Q: What does r2SCAN meta-GGA give for monoclinic Ni₆Ru₂Si₃Ge (Pm) ((100) in-plane biaxial strain of +1%, no out-of-plane cell relaxation)?
A: The mean density of states in a window of roughly ±0.4 eV centred on EF is 0.599 states/eV per atom, the strain energy Es is 3.663 meV/atom and the average in-plane stress (tensile positive) is 4.925 GPa.

Q: What does HSE06 hybrid DFT give for rhombohedral InCu₂Ca (R3̄m)?
A: The mean density of states in a window of roughly ±0.2 eV centred on EF is 0.334 states/eV per atom, the mean Fermi velocity ⟨vF⟩ is 8.979 10⁵ m/s, the G_Hill is 25.95 GPa, the E_VRH is 65.40 GPa, the stiffness matrix element C11 is 125.8 GPa and the stiffness matrix element C12 is 53.00 GPa.

Q: What does r2SCAN+rVV10 give for rhombohedral Sn₂Cu₂AgNi₃ (R3m)?
A: The mean density of states in a window of roughly ±0.2 eV centred on EF is 0.454 states/eV per atom.

Q: What does PBEsol+DMFT give for tetragonal Al₂MnV (P4/mmm) ((001) in-plane biaxial strain of +3%, no out-of-plane cell relaxation)?
A: The long-time d-shell moment in the paramagnet (maximum over sites) is 2.509 μB and the largest instantaneous d-shell magnetic moment is 2.919 μB.

Task: estimate the DD-PBE0+SOC result for rhombohedral Cu₃K₂RbSb₂ (R3̄m) (lattice parameters set to RbK₂Cu₃As₂ values).
Answer: calculated band gap Eg 1.59 eV

Task: estimate the r2SCAN+rVV10 result for RuTeCl (C2/m).
Answer: volume 22.1 Å^3/atom

Task: estimate the HLE17 result for tetragonal Cu₃Ti₂ (P4/nmm).
Answer: net spin moment 0.17 μ_B/atom

Task: estimate the sX-LDA result for monoclinic SeBr₃ (Cm) (at a pressure of 1 GPa).
Answer: calculated band gap Eg 2.00 eV

Q: What does DFT (PBEsol) give for trigonal WV₃Si₂C₆ (P3m1) (ordered P3m1 structure with 17% unlike-atom pairs)?
A: The volume is 11.2 Å^3/atom.

Q: What does r2SCAN meta-GGA give for hexagonal ZnCaSi (P6₃/mmc) (-1.5% equibiaxial strain in (0001))?
A: The unit-cell edge length a is 4.134 Å, the c lattice constant is 8.402 Å, the density ρ is 3.566 g cm⁻³, the ⟨dNN⟩ is 2.651 Å, the shortest Zn–neighbor distance in the first coordination shell is 2.387 Å and the longest Zn bond length in the first coordination shell is 2.387 Å.

Task: estimate the DFT (PBEsol) result for monoclinic Ag₅S₂Cl (C2/m).
Answer: volume 19.2 Å^3/atom

Task: estimate the DFT (PBEsol) result for cubic IrTi (Pm3̄m) (remark: doubtful).
Answer: mean Fermi velocity ⟨vF⟩ 2.955 10⁵ m/s

Q: What does MACE-MPA-0 (machine-learned potential) give for LaAlP2O6 (R-3m)?
A: The volume is 11.8 Å^3/atom.

Task: estimate the r2SCAN+D4+SOC result for Al5GaP5As (P1).
Answer: formation energy -0.68 eV per atom

Task: estimate the N12 result for LaCoPbN (P4/nmm).
Answer: formation energy -0.25 eV per atom

Q: What does rev-vdW-DF2 give for Cr2Te2BrI (Pmm2) (no spin)?
A: The mean density of states in a window of roughly ±0.4 eV centred on EF is 1.648 states/eV per atom and the energy relative to the FM-initialized state is 1167 meV per Cr atom.